At the optB88-vdW//rev-vdW-DF2 level, the reaction 1/2 [Cu(iPr-amd)]2(g) + 7/2 [Al(CH3)2Cl]2(g) + 7/2 H2(g) → CuAl2(s) + Al(iPr-amd)(CH3)2(g) + 4 Al(CH3)3(g) + 7 HCl(g) (iPr-amd: N,N'-diisopropylacetamidinate) (remark: this method missed its lab check, putting depositions too far uphill) shows a reaction energy without zero-point or thermal corrections of 11.07 eV, a free energy change of the reaction at 200 °C, 1 bar of each gas of 7.16 eV, a free energy change of the reaction at 300 °C, 1 bar of each gas of 6.39 eV and a free energy change of the reaction at 400 °C, 1 bar of each gas of 5.63 eV.

According to ωB97X-D3(BJ), gaseous PH2⁻ (singlet, anion of: phosphorus dihydride) has a central atom–ligand distance d(P–H) of 1.430 Å and a ∠H–P–H of 92 deg.